Computed values

Within r2SCAN, Hf3 La1 N4 [P6₃/mmc] is found to have a bulk modulus B0 of 215 GPa. Ba1 P10 Si7 [P1] was studied in r2SCAN, where its magnetization M equals 0.00 μB per atom. Within r2SCAN, K1 O4 Sc1 Si1 [P31c] is found to have a density ρ of 2.51 g/cm3, an E_hull (compound itself excluded from the hull) of 73 meV per atom and a cohesive energy of 6.06 eV atom⁻¹. Within r2SCAN+U+rVV10, antipovite (Cu₅O₂(PO₄)₂) is found to have a maximum magnetic moment on an individual atom of 0.70 μ_B, a Js of 0.00 T and a FM stabilisation energy against the most favourable competing order of -14.7 meV per magnetic atom. A (310) slab of A15 Ti₃Pt was studied in r2SCAN, where its work function equals 3.86 eV. O4 Pd2 Y1 [I4₁/a] was studied in r2SCAN, where its shear modulus μ equals 66 GPa and its modulus of elasticity in tension equals 177 GPa. Within r2SCAN, cryolite-type Na₃ScCl₆ is found to have a V/N of 23.5 Å³ per atom. The (010) surface of Na4Fe3AlO8 [P1] was studied in r2SCAN (remark: may be polar), where its surface energy γ equals 1.15 J/m^2.